First-principles data

MACE-MPA-0 (machine-learned potential) gives rhombohedral TaZrCSi [R3m] (remark: without LO-TO splitting) a highest optical phonon frequency at Γ of 437 cm^-1. PBE predicts that trigonal Pb2Si4CGe5 [P3m1] (at the lattice parameters of Sn2Si4CGe5) has a near-Fermi-level density of states (DOS, window half-width ≈ 0.4 eV) of 0.205 states/eV per atom.